Calculated properties

compound	symmetry	method	result
CuSb2F12	P-1	r2SCAN+rVV10 shifted to the HSE06 gap	n (λ = 589 nm, E at 27° to c) 1.46; n (λ = 589 nm, E at 20° to a) 1.48; refractive index at 589 nm for light polarized at 36° to b 1.48
VNi5Zn4	P4/mmm, No. 123	r2SCAN	formation energy per atom -0.23 eV atom⁻¹
Na2Tl2CoF6	C2/m, No. 12	r2SCAN+U	effective density of states at the valence band edge at 300 K 6.4e+19 cm⁻³; valence-band separation Ev1 − Ev2 within the VBM spin channel 0.08 eV; absolute energy difference between the majority- and minority-spin VBMs 0.40 eV
Ag2CuSbTe4	I-42m, No. 121	r2SCAN+rVV10	Bader volume averaged over Ag sites 24.7 Å3; Bader volume averaged over Cu sites 17.0 Å3; Bader volume averaged over Sb sites 30.4 Å3; Bader volume averaged over Te sites 37.2 Å3